Calculations on an added Cl atom (bonded to 1 Si at 2.08 Å; 0.5 Å into the amorphous SiO2 from the Si0.75Ge0.25/SiO2 interface at the channel's lower face) at a Si dangling bond (backed by two Ge and one Si) with added Cl (charge 0; 0.1 Å into the Si0.75Ge0.25 from the Si0.75Ge0.25/SiO2 interface at the channel's lower face) in a stack of HfO2/SiO2 on Si0.75Ge0.25(001) strained to Si with HSE06 (remark: one small model of the interface; the alloy is an ordered stand-in) yield an IAO-derived net atomic charge q(Cl) in the ground state of -0.26 e.